We ran HSE06 on the (10-10) surface plane of Ca3NiIn3Ge2 (P-62m) (6.3 Å film) and found that its work function φ is 3.57 eV.
When the (110) surface plane of Rh2NiGe (Fm-3m) (6.2 Å film) is calculated with PBEsol, the net magnetic moment μ is 0.30 μ_B/atom.
When SrMgC4 (C2/m) is calculated with HSE06, the calculated bandgap energy is 2.95 eV.
We ran mBEEF on NbIrB3 (Cmcm) (remark: doubtful: it includes the strain energy of another functional's geometry) and found that its formation energy from the elements is -0.45 eV atom⁻¹.
We ran PBEsol on Mg2ZrRh (I4/mmm) and found that its density of states N(E) averaged over approximately EF ± 0.2 eV is 0.532 states/eV per atom, its isotropic shear modulus μ (Hill approximation) is 44.27 GPa, its Hill-averaged Young's modulus is 112.0 GPa, its C11 is 118.5 GPa, its C12 is 79.07 GPa and its C13 is 53.88 GPa.
When Sr2ZrPbO6 (R3) is calculated with r2SCAN (remark: doubtful), the formation energy from the elements is -2.75 eV atom⁻¹.
We ran rev-vdW-DF2 on a nanosheet of HfSnS4 (P21/m) (1 layer) and found that its electron affinity χ is 5.45 eV.
When the (110) surface of TiTaMnIr (F-43m) (8.7 Å film) is calculated with r2SCAN (remark: doubtful), the calculated bandgap energy is 0.00 eV.